First-principles data

orthorhombic Li2MgI4 (Cmmm), on the lattice of Li2CdI4; r2SCAN meta-GGA; static dielectric constant: 14
orthorhombic K2MgH3F (Immm); r²SCAN+D3(BJ) (remark: without LO-TO splitting); highest zone-center phonon frequency: 1272 cm-1
InGa4As5 (R3m); PET-MAD-S 1.6+D3(BJ) (machine-learned potential); shear modulus (Hill average): 36.81 GPa; Young's modulus (Hill average): 92.36 GPa; elastic constant C11: 116.8 GPa; elastic constant C12: 37.27 GPa; elastic constant C13: 31.01 GPa; elastic constant C33: 132.6 GPa
Fe3IrN (Pm-3m); r2SCAN meta-GGA (remark: doubtful: two programs disagree under PBEsol); density: 10.99 g/cm³
Ir4NbV3 (I4/mmm); GGA-PBEsol; lowest optical phonon at the zone centre (negative if imaginary): 78.04 cm⁻¹
In2Al2P3As (P-4m2), +3% uniaxial strain along [110], other dimensions held; mBEEF; energy relative to the unstrained cell: 7.025 meV/atom; uniaxial stress, positive in tension: 3.284 GPa
SnGe3Si6 (I-4m2), -2% uniaxial strain along [110]; DFT-LDA; volume: 21 Å³/atom
orthorhombic ordered In0.5Ga0.5BP2 (Amm2); PET-MAD-S 1.6 (machine-learned potential) (remark: without LO-TO splitting); highest zone-center phonon frequency: 677 cm-1
Cs2Ac2Se3S (Pm); GGA-PBEsol; volume: 36 Å³/atom
triclinic Ba3Sc2ZrS5O4 (P1); GGA-PBEsol; formation energy: -2.5 eV/atom
tetragonal Cu2CaGeSe4 (I-42m); DFT-LDA (remark: doubtful: it includes the strain energy of another functional's geometry); formation energy: -0.6 eV/atom
orthorhombic AgSbS (Pmn21); GGA-PBEsol; elastic Debye temperature: 172.3 K
monoclinic Zn5Ag3Al4 (Cm); PBEsol+D3(BJ) (remark: doubtful: it includes the strain energy of another functional's geometry); energy of mixing from Ag2Al and Zn2Al in the Cmcm structure: -17.26 meV/atom
infinite-layer CaCuO2, -1.5% uniaxial strain along [110]; PET-MAD-S 1.6 (machine-learned potential); lowest optical phonon at the zone centre (negative if imaginary): 109.4 cm⁻¹
Sn7Se2Te5 (C2/m), +3% shear strain between [100] and [010]; GGA-PBEsol; energy relative to the unstrained cell: 4.666 meV/atom; shear stress: 1.682 GPa
Cd4ZnS5 (I-4m2); HSE06 hybrid DFT; calculated smallest direct gap: 2.268 eV
NaSrZnBi (F-43m), on the lattice of NaSrHgBi; HSEsol; calculated band gap: 0.4 eV
hexagonal Mn2Ge (P63/mmc), +3% shear strain between [0001] and [11-20]; GGA-PBEsol; lowest optical phonon at the zone centre (negative if imaginary): -59.49 cm⁻¹
Sr2PBr (I41/amd); DFT-LDA (remark: doubtful); static dielectric constant: 13
tetragonal Ti3MoGa2 (P4/mmm); PET-MAD-S 1.6 (machine-learned potential); shear modulus (Hill average): 37.07 GPa; Young's modulus (Hill average): 100.9 GPa; elastic constant C11: 159.3 GPa; elastic constant C12: 126.1 GPa; elastic constant C13: 87.91 GPa; elastic constant C33: 171.2 GPa
ZrMn2O6 (P-31m), at 5 GPa; HSE06 hybrid DFT (remark: not the ground state); lowest optical phonon at the zone centre (negative if imaginary): 209.6 cm⁻¹
tetragonal ZrTiSn (P4/nmm); r2SCAN meta-GGA; volume: 21 Å³/atom
orthorhombic Cu2HgSnSe2Te2 (Fmm2); LAK (remark: doubtful: it includes the strain energy of another functional's geometry); formation energy: -0.2 eV/atom
orthorhombic BeZn2S3 (Imm2), at 9 GPa; r²SCAN+D3(BJ)-ATM; volume: 16 Å³/atom
tetragonal CuAl (P4/mmm); GGA-PBEsol; density: 5.777 g/cm³; mean distance to the nearest neighbour: 2.572 Å; lattice constant a: 3.066 Å; lattice constant c: 2.769 Å; mean distance from the Cu site to its 8 nearest neighbours: 2.572 Å; vs expt.: CuAl (body-centered orthorhombic): density 5.13 g/cm³
tetragonal SrCuO2, +2.25% uniaxial strain along [100]; PET-OMAD-S (machine-learned potential); volume: 13 Å³/atom
monoclinic LaBiO4 (C2/c); MACE-MPA-0+D3(BJ) (machine-learned potential); bulk modulus: 115 GPa
trigonal BaBeSbH (P3m1); DFT-LDA; mean electron effective mass: 0.86 m_e
CrFeIr2 (I-4m2); PET-OMat-S (machine-learned potential) (remark: without LO-TO splitting); highest zone-center phonon frequency: 234 cm-1
rhombohedral ordered Mg0.25Cd0.75S (R3m), -1.5% biaxial strain in the (10-10) plane; r2SCAN meta-GGA; energy relative to the unstrained cell: 2.824 meV/atom; mean in-plane stress, positive in tension: -1.222 GPa
NiPt5Fe2 (I4/mmm); BLYP; calculated band gap: 0.0 eV
VO2At (Cmcm); DFT-LDA (remark: doubtful: it includes the strain energy of another functional's geometry); formation energy: -2.0 eV/atom